Simulation summary

Ga$_2$CuTi$_{10}$Sb$_5$ [Cm], element: Sb / r2SCAN+rVV10, harmonic / r2SCAN+vdW rms vibrational amplitude of Sb per Cartesian direction at 298 K 0.067 Å